Calculated properties

At the LAK on r²SCAN geometries level, an O atom (bonded to 2 In and 2 Zn; 3.37 Å from the defect) at interstitial H (charge -1; as H on metal; nearest metals In at 2.0 Å, In at 2.0 Å, Zn at 2.8 Å, In at 2.9 Å and In at 3.8 Å) in amorphous indium zinc oxide with an atomic In:Zn ratio of 1:1 (remark: such values missed their lab check; a learned potential made the glass; usually not the lowest form at this charge) shows a C_Q (e²qQ/h) of ¹⁷O of -2.67 MHz.
According to r²SCAN on r²SCAN+rVV10 geometries, a Cl atom (bonded to Al and 2 Ru of the surface) of reacted AlCl3 (split into AlCl2 (on Ru) and Cl (on Al and Ru)) on bare RuAl(110) surface (coverage 1.00 per nm²) (remark: other products may be lower) has a Bader effective charge of chlorine in the ground state of -0.64 e, a net Bader charge of the core-ionized chlorine atom, core-hole charge included of -0.12 e and a Bader electrons gained by the adsorbate upon core-hole creation (overestimates the charge transfer) of 0.54.